Computed values

[r2SCAN+rVV10] CuSeCl (space group C2/m): mean atomic volume = 23.0 Å3/atom
[r2SCAN meta-GGA] FeRuOs4 (space group P-6m2): ρ = 18.63 g/cm3, E_compound − E_competing phases = 63 meV per atom, E_coh per atom = 7.18 eV atom⁻¹, density of states at the Fermi energy = 0.59 per eV per atom
[DFT (PBEsol)] Hf3Ta3SiAs2 (space group P-62m): magnetization M = 0.00 μ_B/atom
[r2SCAN meta-GGA] K2W3O9(TeO3) (space group P2_1/c): ΔE_f = -2.16 eV atom⁻¹
[DFT (PBEsol)] Zn3F7 (space group Cmmm): mean atomic volume = 13.7 Å3/atom
[r2SCAN meta-GGA] MgMnSeS (space group P4/nmm): magnetization M = 0.00 μ_B/atom
[r2SCAN+rVV10] CrSI (space group Pmmn) (remark: the magnetic order is undecided): magnetization M = 1.00 μ_B/atom
[r2SCAN+rVV10] AgIn3Se5 (space group C222): mean atomic volume = 28.1 Å3/atom